Simulation summary

formula	space group	system	method	remark	result
SnO	P63mc	-	r2SCAN+rVV10	-	lowest optical phonon at the zone centre (negative if imaginary) 32.96 cm⁻¹
MgZrO3	R-3c	-	r2SCAN meta-GGA	-	volume 12 Å³ per atom
HgZn3Mg2O6	C2, monoclinic	-	r2SCAN meta-GGA	-	volume 10 Å³ per atom
SrMnSnSb	Cmcm	-	r2SCAN meta-GGA	-	net moment 1.1 μB per atom
InNaK2Br4	P2/m, monoclinic	-	DFT (PBEsol)	-	static permittivity 9
Zr6PtSb2	P-62m	-	r2SCAN meta-GGA	-	volume 22 Å³ per atom
wurtzite magnesium telluride	-	biaxial ε∥ = -1.5%, (0001) plane	HSE12s	-	lowest optical phonon at the zone centre (negative if imaginary) 40.51 cm⁻¹
CoTi3	Immm, orthorhombic	-	r2SCAN-L	-	density of states within about 0.2 eV of the Fermi level 1.187 states/eV per atom; mean Fermi velocity 2.376 10⁵ m/s
Bi2Ag3Rb2Fr	R-3m, rhombohedral	-	HSE06 hybrid DFT	-	volume 38 Å³ per atom
AlPt2	Cmc21, orthorhombic	at the lattice parameters of Ni2Al	r2SCAN meta-GGA	without LO-TO splitting	top optical phonon 543 cm⁻¹
CaPtP	P63/mmc	-	HSE06 hybrid DFT	doubtful: it includes the strain energy of another functional's geometry	energy of formation -1.2 eV per atom
Ga4InAs2P3	R3m, rhombohedral	-	HSE06 hybrid DFT	-	computed band gap 1.5 eV